DFT results

According to HSE06, conduction electrons in hexagonal CuPbTb in P6_3mc has a highest power factor normalised by the relaxation time at 300 K of 1.6 ×10¹⁰ W/(m K² s), a highest power factor normalised by the relaxation time at 600 K of 6.4 ×10¹⁰ W/(m K² s) and a highest power factor normalised by the relaxation time at 900 K of 13 ×10¹⁰ W/(m K² s).
At the r2SCAN level, Sr 3d core electrons in orthorhombic Cu3O5Sr2 in Cmmm (reference: strontium, in space group 225) shows a core-level binding energy referenced to the VBM of 131.74 eV, a core-level shift of -2.46 eV, a ΔBE (initial-state contribution) of -3.81 eV and a screening correction to the initial-state core-level shift of 1.35 eV.